With r2SCAN meta-GGA, we obtain for Dy2O2S (P-3m1) (at 600 K) a cubic force at classical thermal amplitudes (% of harmonic) of 20, a percentage share of four-phonon interactions in the scattering of heat-conducting phonons of 8 and a percentage contribution of tunneling to thermal conductivity of 2.